DFT results

Within rev-vdW-DF2, Al(CH3)2Cp adsorbed on Al-terminated Ni2Al3(10-11) (remark: an adsorbate's ring lies on the surface, and has nearly left its metal) is found to have a change in zero-point energy upon adsorption of -0.08 eV, a net Bader charge of the adsorbate of -2.73 e, an adsorbate-induced work function change, one adsorbate per 1.21 nm² of 0.15 eV and a highest unscaled harmonic adsorbate frequency ω_max of 3006 1/cm. Within rev-vdW-DF2, PH₃ adspecies on the Al termination of NiAl(100) is found to have a change in zero-point energy upon adsorption of 0.06 eV, a net Bader charge of the adsorbate of -0.19 e, an adsorbate-induced work function change, one adsorbate per 1.0 nm² of -0.55 eV and a highest unscaled harmonic adsorbate frequency ω_max of 2340 1/cm.